Task: estimate the r²SCAN result for substitutional P on the Si site with added H near the Si3N4/Si(001) interface (9.3 Å from interface 1 on the Si side) (remark: one site in one model; the passivant doesn't stay bonded at the defect; its depth differs with its charge; not checked against measurements).
Answer: E_b (relative to H_i at 8.5 Å depth in Si, E_F = E_V + E_g/2 of Si, positive if bound) 0.19 eV and binding energy with respect to the hydrogen interstitial 8.5 Å deep in the silicon (positive when bound) for a Fermi level at the silicon conduction band edge 0.66 eV